## Hf2PdZn16 [R3m, #160]
DFT-r2SCAN results
reflectivity for light of wavelength 450 nm: 53 %
reflectivity for light of wavelength 550 nm: 53 %
reflectivity for light of wavelength 633 nm: 55 %
reflectivity for light of wavelength 650 nm: 55 %

## Al3Si [Pm-3m, #221]
DFT-r2SCAN results
reflectivity for light of wavelength 450 nm: 90 %
reflectivity for light of wavelength 550 nm: 90 %
reflectivity for light of wavelength 633 nm: 86 %
reflectivity for light of wavelength 650 nm: 86 %

## La2IrAl3 [P63/mmc, #194]
DFT-r2SCAN results
reflectivity for light of wavelength 450 nm: 57 %
reflectivity for light of wavelength 550 nm: 57 %
reflectivity for light of wavelength 633 nm: 58 %
reflectivity for light of wavelength 650 nm: 58 %

## LaRuZn4 [Cmmm, #65]
DFT-r2SCAN results
reflectivity for light of wavelength 450 nm: 52 %
reflectivity for light of wavelength 550 nm: 50 %
reflectivity for light of wavelength 633 nm: 46 %
reflectivity for light of wavelength 650 nm: 45 %